First-principles data

- Mo2O9Zn3 [P21/m], Cr atom occupying a Zn lattice site, site at 0 0 0, multiplicity 2, Wyckoff letter a: r2SCAN with HSE06 band edges (remark: further charges may be stable) zero phonon line (hole capture at charge 0) 3.44 eV, relaxation energy (hole capture at charge 0) 0.58 eV, mean phonon energy (hole capture at charge 0) 71 meV, lower bound on the Huang Rhys factor (hole capture at charge 0) 8.2, classical barrier to nonradiative capture (hole capture at charge 0) 3.50 eV, emission peak if radiative (hole capture at charge 0) 2.86 eV
- HfN4Ti4 [I4/m]: r²SCAN states at Fermi level with spin-orbit coupling 0.48 per eV per atom, cohesive energy with spin-orbit coupling 6.63 eV/atom